DFT (PBEsol) gives Ti-for-Si substitution at the (131) twin boundary of C54-TiSi2 (1.37 solute atoms nm⁻², cell setting with a shortest and c longest) (remark: not checked against measurements) a segregation energy at the most favourable site relative to the corresponding bulk TiSi2 site, negative if bound of -0.97 eV.